When KFeO3 (Pm-3m, cubic) (spins parallel) is calculated with DFT-PBEsol, the lattice parameter along the a axis is 3.779 angstrom, the theoretical density is 4.397 g/cm^3 and the mean nearest-neighbour distance is 2.046 angstrom.
When LiRhSe2 (P-3m1, trigonal) (at 8 GPa) is calculated with hybrid DFT (HSE06), the lattice parameter along the a axis is 3.669 angstrom, the unit-cell edge length c is 5.501 angstrom, the theoretical density is 6.936 g/cm^3, the mean nearest-neighbour distance is 2.497 angstrom, the smallest first-neighbour distance of selenium is 2.466 angstrom and the maximum first-shell Se–neighbour separation r_max is 2.588 angstrom.